DFT results

Crystal	Symmetry	System	Method	Remark	Eb,p (classical, CC diagram, q = -4 before capture) [eV]
monoclinic hafnia	P2₁/c	substitutional Ru on the Hf site, overall spin moment 1 μB when the defect charge is -3, 0 μB when it is -4, metastable arrangement when it is -3	r2SCAN meta-GGA	one charge is never the lowest (negative U); the carrier changes its orbital on the way; one vibration describes it poorly; the host also self-traps holes; from an extrapolated curve; such barriers missed their lab check, and real ones can be far lower	1.53